formula & symmetry & case & functional & result \\
\hline
MnNi2Ga3 & P4/mmm & on the lattice of MnNi2Al3 & DFT-PBEsol & elastic constant C33 189.2 GPa; elastic constant C44 106.0 GPa; largest spin moment on one atom 2.190 μB; Poisson's ratio (Hill average) 0.349; longitudinal speed of sound in a polycrystal 5.297 km/s; transverse speed of sound in a polycrystal 2.549 km/s \\
Cd$_{3}$BN$_{3}$ & P4/mmm, no. 123 & - & DFT (r2SCAN) & elastic constant C33 183.7 GPa; elastic constant C44 25.49 GPa; Poisson's ratio (Hill average) 0.366; longitudinal speed of sound in a polycrystal 4.907 km/s; transverse speed of sound in a polycrystal 2.256 km/s; elastic Debye temperature 317.5 K \\
Ag2B & P63/mmc & - & DFT-PBEsol & elastic constant C33 195.1 GPa; elastic constant C44 59.87 GPa; Poisson's ratio (Hill average) 0.364; longitudinal speed of sound in a polycrystal 4.429 km/s; transverse speed of sound in a polycrystal 2.045 km/s; elastic Debye temperature 286.4 K \\
ZrTi$_{4}$Se$_{10}$ & P-3m1, no. 164 & fixed ZrTi$_{4}$S$_{10}$ cell & r2SCAN+D3(BJ) & elastic constant C33 118.2 GPa; elastic constant C44 35.41 GPa; Poisson's ratio (Hill average) 0.256 \\
CdSc$_{4}$Ir$_{2}$ & R-3m, no. 166 & - & hybrid DFT (HSE06) & elastic constant C33 166.7 GPa; elastic constant C44 46.67 GPa; Poisson's ratio (Hill average) 0.366; longitudinal speed of sound in a polycrystal 4.452 km/s; transverse speed of sound in a polycrystal 2.049 km/s; elastic Debye temperature 254.1 K \\
Na$_{2}$TiWN$_{4}$ & I-4, no. 82 & - & PBEsol0+SOC & elastic constant C33 99.89 GPa; elastic constant C44 49.75 GPa; Poisson's ratio (Hill average) 0.280; longitudinal speed of sound in a polycrystal 5.183 km/s; transverse speed of sound in a polycrystal 2.867 km/s; elastic Debye temperature 390.6 K \\
NaCaLaBr$_{6}$ & P3, no. 143 & fixed NaPbLaBr$_{6}$ cell & DFT-PBEsol & elastic constant C33 42.16 GPa; elastic constant C44 18.27 GPa; Poisson's ratio (Hill average) 0.311; longitudinal speed of sound in a polycrystal 3.277 km/s; transverse speed of sound in a polycrystal 1.715 km/s; elastic Debye temperature 188.0 K \\
Sr5Bi2OSe & P4/mmm & - & DFT-PBEsol & elastic constant C33 81.64 GPa; elastic constant C44 21.54 GPa; Poisson's ratio (Hill average) 0.234; longitudinal speed of sound in a polycrystal 3.707 km/s; transverse speed of sound in a polycrystal 2.184 km/s; elastic Debye temperature 228.7 K \\